Within MACE-MPA-0 (machine-learned potential), monoclinic LuO₂ in C2/m, No. 12 is found to have an atomic volume of 12.2 A^3/atom.